Simulation summary

[r2SCAN] CsLiSn4Cl10 (I422): hole effective mass m_h* harmonically averaged over directions = 1.537 m_e
[HSE06@PBE] BAlN2 (Pca21), +3% biaxial strain in the (001) plane, other dimensions held: computed bandgap energy = 5.63 eV
[revTPSS] O1 P1 Zr3 (R-3, rhombohedral) (remark: doubtful: it includes the strain energy of another functional's geometry): heat of formation = -1.57 eV/atom
[B1WC] Cd6 O8 Ti1 (Fm-3m, cubic): computed smallest direct gap = 1.439 eV
[PBEsol] InGaAl5Sb7 (R3m): mean atomic volume = 29.8 A^3/atom
[PBEsol] Mg1 Se2 Zn1 (Pmc2_1, orthorhombic): mean atomic volume = 24.2 A^3/atom
[HSE06] Fe4CoNi15 (P4/mmm), -3% uniaxial strain along [110]: electronic density of states near the Fermi level (within about 0.4 eV) = 0.260 states/eV per atom, spin polarization near the Fermi level = -23.05 %, largest single-site spin moment (m_max) = 3.486 μ_B
[r2SCAN] Ca2 Cu1 O4 Sr1 (Cmmm, orthorhombic): optical reflectivity at a wavelength of 589 nm = 7.269 %, index of refraction at 589 nm = 1.734, optical constant k at λ = 589 nm = 0.071, index of refraction at 193 nm = 2.013, optical constant k at λ = 193 nm = 0.817
[HSE06] ZnGe2O5 (C2/c) (remark: doubtful: it includes the strain energy of another functional's geometry): heat of formation = -1.69 eV/atom
[PBEsol] Li5 P1 Te1 (P4/mmm, tetragonal): heat of formation = -0.77 eV/atom
[PBEsol] Fe2Ni (Immm), +1% biaxial strain in the (010) plane: distance from Ni to its farthest first-shell neighbor = 2.638 Å, lattice strain perpendicular to the (010) planes = -1.522 %
[r²SCAN+D4] C2H8N2 (P2_1/c, monoclinic), at 2 GPa: electron band mass = 0.59 m_e
[PET-OMAD-S (machine-learned potential)] LiTiPtGa (P42/mmc): mean atomic volume = 14.2 A^3/atom
[r2SCAN] enargite-type copper selenophosphate, -3% biaxial strain in the (001) plane, other dimensions held (remark: doubtful): energy relative to the unstrained structure = 21.45 meV per atom
[PBEsol] Au1 Ga2 Zn1 (Cmcm, orthorhombic): mean atomic volume = 17.1 A^3/atom
[HISS] Ga2 Sc1 Se6 Y3 (Cm, monoclinic): computed bandgap energy = 0.00 eV
[OFR2] Bi2 Ge1 S2 Te2 (Pmm2, orthorhombic) (remark: doubtful: it includes the strain energy of another functional's geometry): heat of formation = -0.14 eV/atom
[r2SCAN] Ga2 Ge1 Mn5 (I-4m2, tetragonal) (remark: not the ground state): mean atomic volume = 14.0 A^3/atom
[TASK] BaSrAg2Au2Sn2Se8 (P2): computed bandgap energy = 1.35 eV
[PBEsol] B2 Mn5 Si1 (I4/mcm, tetragonal): electronic density of states near the Fermi level (within about 0.4 eV) = 0.918 states/eV per atom, spin polarization near the Fermi level = 14.73 %, largest single-site spin moment (m_max) = 1.337 μ_B
[r2SCAN] Au1 Cu1 Pt1 Sc1 (Pmmm, orthorhombic) (remark: doubtful): length of lattice vector a = 3.897 Å, length of lattice vector c = 4.148 Å
[HSE06] Bi1 La2 O4 Sb1 Te2 (Amm2, orthorhombic): computed bandgap energy = 1.35 eV
[r2SCAN] Hf3 O2 Sb4 Zr1 (Amm2, orthorhombic): electronic density of states near the Fermi level (within about 0.2 eV) = 0.141 states/eV per atom
[HSE06] In3Ag2Co2Sb3 (P3m1), -1.2% uniaxial strain along [1-100]: computed bandgap energy = 0.00 eV